{"formula": "Mg2BeAsBr3", "sg": "P-3m1, trigonal", "xc": "HSE06", "calculated smallest valence-to-conduction band separation at the same k-point [eV]": 2.76}
{"formula": "Ba2Ru2Cu4P5", "sg": "I4/mmm, tetragonal", "xc": "r²SCAN", "mean atomic volume [Å³/atom]": 18.3}
{"formula": "Cu4Al20TeS31", "sg": "P1", "xc": "the study of doping limits (r²SCAN+rVV10, against HSE06's band edges)", "Fermi-level limit for hole doping, measured upward from the top of the valence band [eV]": 1.04, "upper limit of the Fermi level under n-type doping, measured down from the CBM [eV]": 0.74, "lesser of the p-type doping limit above E_V and the n-type doping limit below E_C [eV]": 0.74}
{"formula": "Hf4B2AsTe", "sg": "Pmma, orthorhombic", "xc": "r²SCAN", "mean atomic volume [Å³/atom]": 17.8}
{"formula": "MoTeO6", "sg": "P2_1, monoclinic", "xc": "HSE06", "calculated band gap E_g [eV]": 3.77}
{"formula": "Re5Fe2Al3Sb2", "sg": "I4mm, tetragonal", "xc": "r²SCAN", "ρ_calc [g/cm³]": 11.53, "energy relative to competing phases [meV atom⁻¹]": 173, "energy of cohesion [eV per atom]": 5.29, "D(E_F) [per eV per atom]": 0.45}
{"formula": "Li2MgSnSe4", "sg": "I-42m, tetragonal", "xc": "the study of doping limits (r²SCAN+rVV10, against HSE06's band edges)", "Fermi-level limit for hole doping, measured upward from the top of the valence band [eV]": 0.89, "upper limit of the Fermi level under n-type doping, measured down from the CBM [eV]": 0.59, "lesser of the p-type doping limit above E_V and the n-type doping limit below E_C [eV]": 0.59}
{"formula": "ZrTe2O8", "sg": "P2/c, monoclinic", "xc": "r²SCAN", "bulk modulus K [GPa]": 97}
{"formula": "La17GdCu6O36", "sg": "C2/m", "xc": "r²SCAN+U", "calculated band gap E_g [eV]": 1.10}
{"formula": "Ni6In4SnBi3", "sg": "R3m, rhombohedral", "xc": "r²SCAN", "ρ_calc [g/cm³]": 8.87, "energy relative to competing phases [meV atom⁻¹]": 43, "energy of cohesion [eV per atom]": 3.52, "D(E_F) [per eV per atom]": 0.58}
{"formula": "Ta3Zn", "sg": "P4/nmm", "case": "(001) surface", "xc": "r²SCAN", "adsorption energy of intact H2O (r²SCAN) [eV]": -0.52}
{"formula": "Ca2V3O8", "sg": "C2/m, monoclinic", "xc": "HSE06", "calculated smallest valence-to-conduction band separation at the same k-point [eV]": 2.72, "ρ_calc [g/cm³]": 3.85, "energy relative to competing phases [meV atom⁻¹]": 31}